Calculated properties

compound; functional; remark; activation energy for Au vacancy migration along [001] [eV]; gold self-interstitial migration barrier, [001] direction [eV]; gold self-interstitial migration barrier, [1-30] direction [eV]
Au self-diffusion along the Σ5 (310)[001] symmetric tilt boundary in fcc Au; GGA-PBEsol; the same calculation in r2SCAN missed its lab check; 0.35; 0.29; 0.29